DFT results

Cs6HgS4 in P63mc by r2SCAN+rVV10 => electrons per atom (filled shells, Cs 5p) 6.0, band centre from the valence band top (filled shells, Cs 5p) -8.21 eV, electrons per atom (filled shells, Hg 5d) 10, band centre from the valence band top (filled shells, Hg 5d) -5.50 eV, electrons per atom (filled shells, S 3p) 5.3, band centre from the valence band top (filled shells, S 3p) -0.56 eV
La4GeSe3 in I4/mmm by r2SCAN+rVV10 => band centre from the Fermi level (filled shells, Ge 4p) -1.64 eV, electrons per atom (filled shells, Se 4p) 4.5, band centre from the Fermi level (filled shells, Se 4p) -4.24 eV